According to r2SCAN, the neutral Ga self-interstitial in ordered In₀.₅Ga₀.₅Te in R3̄m (periodic cell with 28 atoms) has a N(E) within ~0.4 eV of EF of 0.388 states/eV per atom.
According to PBE, the (010) surface of VSn2 in Fddd (4.7 Å film) has a nearest-neighbor distance averaged over all atoms of 2.588 angstrom, a separation of the film's two opposite outermost atomic planes of 3.188 angstrom and a minimum distance between any two atoms of 2.216 angstrom.